compound  symmetry  system  theory  net magnetic moment [μB/atom]  experiment
lanthanum titanium trioxide (LaTiO3)  P3m1, #156  on the lattice of LaScO3  HSEsol  0.20  unstrained LaTiO3 (phase not stated): saturation moment per atom = 0.0014 μB (4.2 K, weak ferromagnet)